ordered NbZr0.5Ti0.5O4 (I4/mmm) by MACE-MPA-0 (machine-learned potential) (remark: doubtful: the cell and its end members may not have kept one structure) → excess enthalpy over a mechanical mixture of P4/mmm NbZrO4 and P4/mmm NbTiO4 1.644 meV/atom